DFT results

- C14H13ClHgN4O3 (#9): r2SCAN+rVV10 minimum carbon–hydrogen bond distance d_min 1.08 angstrom, minimum oxygen–nitrogen bond distance d_min 1.23 angstrom, dNN(N–N) 1.28 angstrom, minimum carbon–oxygen bond distance d_min 1.35 angstrom, minimum carbon–nitrogen bond distance d_min 1.38 angstrom, minimum mercury–nitrogen bond distance d_min 2.10 angstrom